Computed values

| formula | space group | case | theory | remark | result |
|---|---|---|---|---|---|
| a-In–Ga–Zn–O with cation ratio In:Ga:Zn = 10:1:1 | - | O atom (of those within 4 Å) whose 1s level changes most at an O vacancy holding one H (charge -1; with two electrons trapped on metals) | LAK ΔSCF on r2SCAN geometries | not checked against measurements; a learned potential made the glass; without the cell's charged background, about 0.2 eV higher per unit of positive charge; most sites may ionize in a larger cell; some sites include a lasting rearrangement of the glass; most sites are probably less stable than at charge +1 | O 1s ⟨ΔE_b⟩ over 9 sites (zero at the mean O binding energy of the film without defects) -0.23 eV; shift in O 1s core-electron binding energy (ΔCEBE) from the O average of the film without defects, minimum of 9 sites -0.80 eV; O 1s core-level binding energy shift relative to the O average in the defect-free film (maximum over 9 sites) 0.27 eV |
| OH-terminated amorphous SiO₂ (4.1 OH nm⁻²) | - | O atom (in a molecule with no bond to the surface; bonded to C and Si) of intact adsorbed SiPh(OMe)3, surface coverage 0.69 nm⁻² | PBEsol ΔSCF on r2SCAN+rVV10 geometries | not checked against measurements; one small patch, and a learned potential made the glass; the surface is metastable, as it has a lower form | core-level O 1s binding-energy shift (relative to O bonded to C and Si in gaseous SiPh(OMe)3) 0.13 eV |
| InGaZnO₄ (indium gallium zinc oxide) | P2/m | Hf–vacancy complex (Hf(In)–V(In)), Ga and Zn ordered in rows, charge -2, on the In site with 6 O at 2.15 to 2.21 Å and the In site with 6 O at 2.17 to 2.23 Å, atom: O with 1 Zn at 1.92 Å, 1 Hf at 1.97 Å and 1 In at 2.13 Å, 2.0 Å from the defect | r2SCAN ΔSCF | such values missed their lab check | oxygen 1s core-electron binding energy minus its value at the same site in the defect-free lattice -0.95 eV; O 1s core-level shift with respect to the site-averaged pristine bulk value -1.19 eV; initial-state term of ΔE_B(O 1s) (defective minus perfect crystal, same site) -1.17 eV; final-state term of the O 1s CLS (referenced to the equivalent site in the defect-free bulk) 0.22 eV |
| amorphous HfO₂ film on amorphous InGaZn₄O₇ | - | O atom (bonded to 3 Zn at 1.90 to 2.03 Å and 1 Hf at 2.42 Å; 2.6 Å from the defect's centre; 1.2 Å into the amorphous InGaZn4O7 from the interface) at an O vacancy with added NH (charge 0; 1.2 Å into the amorphous InGaZn4O7 from the interface) in a stack | r2SCAN ΔSCF on HSE06 geometries | atoms' shifts narrowly missed their lab check; one small model of the interface | oxygen 1s binding energy minus its average over the interior of the amorphous InGaZn₄O₇ lacking the defect -0.08 eV |
| a-InGaO (In:Ga = 1:2) | - | O atom (neighbours Ga at 1.96 Å (which has 5 O), Ga at 2.02 Å (5 O), In at 2.14 Å (5 O), Ga at 2.24 Å (6 O)), pristine, quenched model 1 | LAK ΔSCF on r2SCAN geometries | not checked against measurements; a learned potential made the glass | O 1s core-level binding energy shift relative to the O average in the defect-free film 0.48 eV |
| amorphous Al2O3 on β-Ga2O3(-201) | - | O atom (bonded to 3 Al at 1.75 to 1.87 Å; 3.0 Å from the defect's centre; 3.4 Å into the amorphous Al2O3 from the interface) at an O vacancy (charge +2; 5.4 Å into the amorphous Al2O3 from the interface) in a stack | r2SCAN ΔSCF on HSE06 geometries | atoms' shifts narrowly missed their lab check; one small model of the interface; the glass has partly ordered; includes a wider rearrangement of the stack; atoms move off their sites; includes this model's interface dipole | core-level O 1s binding-energy shift (relative to the mean line inside the β-Ga2O3 without the defect) 1.02 eV |
| monoclinic zirconium(IV) oxide | P2₁/c | Hf on the Zr site (Hf(Zr)), charge 0, atom: O with 2 Zr at 2.05 to 2.16 Å and 1 Hf at 2.06 Å, 2.1 Å from the defect | r2SCAN ΔSCF | such values missed their lab check | oxygen 1s core-electron binding energy minus its value at the same site in the defect-free lattice 0.01 eV; O 1s core-level shift with respect to the site-averaged pristine bulk value -0.21 eV; initial-state term of ΔE_B(O 1s) (defective minus perfect crystal, same site) -0.04 eV; final-state term of the O 1s CLS (referenced to the equivalent site in the defect-free bulk) 0.05 eV |
| amorphous In-Ga-Zn oxide (In:Ga:Zn = 1:1:2) | - | O atom (of a hydroxyl; neighbours Ga at 1.85 Å (which has 4 O), In at 2.16 Å (5 O); H at 0.990 Å; 0.99 Å from the defect) at interstitial H (charge +1; as a hydroxyl; nearest metals Ga at 2.4 Å, Ga at 2.6 Å, In at 2.8 Å, Zn at 3.1 Å and In at 3.3 Å) | r2SCAN ΔSCF | a learned potential made the glass; without the cell's charged background, about 0.2 eV higher per unit of positive charge | O 1s core-level binding energy shift relative to the O average in the defect-free film 1.65 eV |
| SiO2 on Si(001) (model 3) | - | O atom (bonded to 2 Si at 1.62 to 1.64 Å with an angle of 132°; 5.3 Å from the defect's centre; 1.6 Å into the amorphous SiO2 from the interface) at a regular Si-Si bond with added F (charge 0; spin moment 1 μB; 0.5 Å into the Si from the interface) in a stack | r2SCAN ΔSCF on HSE06 geometries | atoms' shifts narrowly missed their lab check; one small model of the interface; the mean of any spin-split line; the passivant doesn't stay bonded at the defect; the named bond stays whole, and another breaks | oxygen 1s binding energy minus its average over the interior of the amorphous SiO₂ lacking the defect -0.87 eV |
| baddeleyite-type hafnium(IV) oxide | - | Hf self-interstitial (Hfᵢ), charge +4, atom: O with 4 Hf at 1.97 to 2.26 Å, 2.0 Å from the defect | PBEsol ΔSCF on r2SCAN geometries | such values missed their lab check | oxygen 1s core-electron binding energy minus its value at the same site in the defect-free lattice 1.78 eV; O 1s core-level shift with respect to the site-averaged pristine bulk value 1.54 eV |
| a-In–Ga–Zn–O with cation ratio In:Ga:Zn = 3:1:1 | - | O atom (of a hydroxyl; neighbours Zn at 2.07 Å (which has 5 O), Zn at 2.24 Å (4 O), In at 2.27 Å (6 O); H at 0.982 Å; 0.98 Å from the defect) at interstitial H (charge -1; as a hydroxyl; nearest metals Zn at 2.3 Å, Zn at 2.4 Å, Ga at 2.5 Å, Ga at 2.6 Å and In at 2.6 Å) | r2SCAN ΔSCF | a learned potential made the glass; it may ionize in a larger cell; metals trap two of the electrons, and in HSE06 such forms are almost never as stable as charge +1; without the cell's charged background, about 0.2 eV higher per unit of positive charge | O 1s core-level binding energy shift relative to the O average in the defect-free film 1.42 eV |
| (110) GaAs capped with HfO₂ | - | O atom (bonded to 3 Hf at 2.08 to 2.15 Å; 4.7 Å into the amorphous HfO2 from the interface) in a stack | HSE06 ΔSCF | atoms' shifts narrowly missed their lab check; one small model of the interface | O 1s binding energy shift relative to the average inside the amorphous HfO₂ -0.04 eV |
| a-In–Ga–Zn–O with cation ratio In:Ga:Zn = 1:3:2 | - | hydroxyl's O at interstitial H (charge -1; with two electrons trapped on metals) | LAK ΔSCF on r2SCAN geometries | a learned potential made the glass; without the cell's charged background, about 0.2 eV higher per unit of positive charge; some sites may ionize in a larger cell; some sites include a lasting rearrangement of the glass; most sites are probably less stable than at charge +1 | O 1s ⟨ΔE_b⟩ over 21 sites (zero at the mean O binding energy of the film without defects) 0.96 eV; shift in O 1s core-electron binding energy (ΔCEBE) from the O average of the film without defects, minimum of 21 sites -0.10 eV; O 1s core-level binding energy shift relative to the O average in the defect-free film (maximum over 21 sites) 1.72 eV; average O 1s binding energy of the 7 sites bonded to 1 Ga and 1 Zn minus the average for O in the defect-free film 1.01 eV; O 1s core-level shift (CLS) averaged over the 3 sites with 1 In, 1 Ga and 1 Zn as bonded neighbours, referenced to the mean O binding energy in the defect-free film 0.30 eV |
| a-InZnO (In:Zn = 1:2) | - | O atom (neighbours Zn at 1.96 Å (which has 4 O), Zn at 1.99 Å (4 O), In at 2.20 Å (5 O), In at 2.26 Å (6 O)), pristine, quenched model 2 | r2SCAN ΔSCF | not checked against measurements; a learned potential made the glass | O 1s core-level binding energy shift relative to the O average in the defect-free film 0.18 eV |
| a-In–Ga–Zn–O with cation ratio In:Ga:Zn = 2:2:1 | - | O atom (neighbours Ga at 1.83 Å (which has 4 O), Ga at 1.87 Å (4 O), In at 2.32 Å (6 O)), pristine, quenched model 1 | r2SCAN ΔSCF | not checked against measurements; a learned potential made the glass | O 1s core-level binding energy shift relative to the O average in the defect-free film 0.01 eV |
| cubic diindium trioxide | - | H–O complex (Hᵢ–Oᵢ), charge -1, atom: O with 1 H at 0.97 Å, 3 In at 2.19 to 2.20 Å and 3 O at 2.43 to 2.44 Å, part of the defect | HSE06 ΔSCF on r2SCAN geometries | such values missed their lab check | O 1s binding energy shift with respect to the pristine bulk 0.59 eV |
| (0001) Al₀.₂₅Ga₀.₇₅N capped with Al₂O₃ | - | O atom (bonded to 3 Al at 1.80 to 1.89 Å; 2.6 Å from the defect's centre; 1.2 Å into the amorphous Al2O3 from the interface at the N face (000-1) of Al0.25Ga0.75N) at an O vacancy (charge +2; 2.9 Å into the amorphous Al2O3 from the interface at the N face (000-1) of Al0.25Ga0.75N) in a stack | PBEsol ΔSCF on HSE06 geometries | atoms' shifts narrowly missed their lab check; one small model of the interface; the glass has partly ordered; includes a wider rearrangement of the stack; atoms move off their sites | ΔBE (O 1s, same atom, with defect minus without) 0.83 eV; contribution of initial-state effects to the oxygen 1s XPS shift compared with the same atom without the defect 1.10 eV; O 1s chemical shift due to final-state effects, relative to the same atom in the defect-free system -0.27 eV |
| α-aluminum(III) oxide | - | As on the Al site (As(Al)), charge -2, atom: O with 3 Al at 1.82 to 1.91 Å and 1 As at 2.00 Å, 2.0 Å from the defect | r2SCAN ΔSCF | such values missed their lab check | O 1s binding energy shift with respect to the pristine bulk -1.34 eV; initial-state term of ΔE_B(O 1s) (defective minus perfect crystal) -0.82 eV; ΔE_B(O 1s) due to final-state effects (vs. the pristine host) -0.52 eV |
| bare C54-TiSi2(001) | - | O atom (bonded to H, and to Ti of the surface) of intact adsorbed OH, coverage 0.64 per nm² | r2SCAN ΔSCF on r2SCAN+rVV10 geometries | not checked against measurements; the thin slab distorts; the surface is metastable, as it has a lower form | O 1s chemical shift from oxygen bonded to 2 H in the free H₂O molecule, vacuum-referenced by adding the adsorbate-free surface's work function -5.19 eV; initial-state component of the O 1s XPS chemical shift with respect to O coordinated by 2 H in gaseous H₂O, after addition of the adsorbate-free substrate's work function -0.47 eV; core-hole relaxation component of the oxygen 1s binding energy shift relative to O bonded to 2 H in an isolated H₂O molecule, vacuum-aligned by adding the work function of the adsorbate-free slab -4.72 eV |
| amorphous Ga₂O₃ | - | O atom (neighbours Ga at 1.84 Å (which has 4 O), Ga at 1.88 Å (4 O), Ga at 1.95 Å (5 O); 2.58 Å from the defect) at interstitial H (charge -1; as H on metal; nearest metals Ga at 1.6 Å, Ga at 2.5 Å, Ga at 2.6 Å, Ga at 2.8 Å and Ga at 3.7 Å) | r2SCAN ΔSCF | not checked against measurements; a learned potential made the glass; usually not the lowest form at this charge; includes a lasting rearrangement of the glass; without the cell's charged background, about 0.2 eV higher per unit of positive charge | O 1s core-level binding energy shift relative to the O average in the defect-free film 0.14 eV |
| amorphous ZrO₂ film on amorphous Al₂O₃ | - | O atom (bonded to 1 Al at 1.85 Å and 3 Zr at 2.07 to 2.52 Å; 0.6 Å into the amorphous ZrO2 from the interface) in a stack | r2SCAN ΔSCF on HSE06 geometries | atoms' shifts narrowly missed their lab check; one small model of the interface | O 1s binding energy shift relative to the average inside the amorphous ZrO₂ 0.56 eV |
| amorphous Al₂O₃ film on amorphous SiO₂ | - | O atom (bonded to 1 H at 0.97 Å, 1 Si at 1.74 Å and 1 Al at 1.82 Å; bonded to the added H; 1.2 Å into the amorphous SiO2 from the interface) at interstitial H (charge +1; 1.9 Å into the amorphous SiO2 from the interface) in a stack | r2SCAN ΔSCF on HSE06 geometries | atoms' shifts narrowly missed their lab check; one small model of the interface | ΔBE (O 1s, same atom, with defect minus without) 4.08 eV |
| amorphous La₂O₃ film on amorphous SiO₂ | - | O atom (bonded to 3 La at 2.29 to 2.63 Å; 2.4 Å into the amorphous La2O3 from the interface) in a stack | PBEsol ΔSCF on HSE06 geometries | atoms' shifts narrowly missed their lab check; one small model of the interface | O 1s binding energy shift relative to the average inside the amorphous La₂O₃ -0.03 eV; O 1s XPS shift (initial-state part, referenced to the average peak position inside the amorphous La₂O₃ film) 0.01 eV; final-state (relaxation) component of the O 1s chemical shift referenced to the mean peak position inside the amorphous La₂O₃ -0.04 eV |
| Si(001)/SiO₂/Hf₀.₅Zr₀.₅O₂ stack | - | O atom (bonded to 2 Si at 1.62 to 1.64 Å with an angle of 142°; 2.6 Å into the amorphous SiO2 from the Si/SiO2 interface at the channel's lower face) in a stack | r2SCAN ΔSCF on HSE06 geometries | atoms' shifts narrowly missed their lab check; one small model of the interface | ΔE_B(O 1s) relative to the average inside the amorphous SiO₂ on the upper channel face -0.30 eV |